| Compound | Space group | System | Functional | Remark | Result |
|---|---|---|---|---|---|
| triclinic Sc2Bi3SbTe9 | P1, No. 1 | neutral V_Te (site 4 of 9), supercell of 30 atoms | r2SCAN+D3(BJ) | - | mean radial displacement of the defect's first coordination shell (positive outward) -0.171 Å; largest atomic shift in the host crystal 0.527 Å |
| monoclinic Au3Sn2Bi | P21/m, No. 11 | - | TM | doubtful: it includes the strain energy of another functional's geometry | formation enthalpy -0.05 eV per atom |